Calculations on C2H6O2Se (space group C2/c) with r2SCAN+rVV10 yield a formation energy from the elements of -0.3 eV atom⁻¹.

With DFT (r2SCAN), we obtain for Ca26ZnF54 (space group Fm-3m) a formation energy from the elements of -4.2 eV atom⁻¹.

Calculations on intermetallic ZrTaOs (space group Imma) with DFT (r2SCAN) yield a formation energy from the elements of -0.5 eV atom⁻¹.

With DFT (r2SCAN), we obtain for the niobium cobalt boride Nb15CoB16 (space group Cmm2) a formation energy from the elements of -0.8 eV atom⁻¹.

Calculations on the indium bismuth phosphide In2BiP (space group I-42d) with HSE06+D3 yield a formation energy from the elements of -0.1 eV atom⁻¹.

Calculations on intermetallic Mn4GaAl (space group P-1) with DFT (r2SCAN) yield a formation energy from the elements of -0.2 eV atom⁻¹.

With DFT (r2SCAN), we obtain for Pd25Ge9 (space group P-3) a formation energy from the elements of -0.4 eV atom⁻¹.

With DFT (r2SCAN), we obtain for the praseodymium silver zinc arsenide PrAgZnAs2 (space group P3m1) a formation energy from the elements of -0.8 eV atom⁻¹.